First-principles data

Sr2CaV2O7 (Amm2) by HSE => D(E) averaged from about 0.4 eV below to about 0.4 eV above EF 0.227 states/eV per atom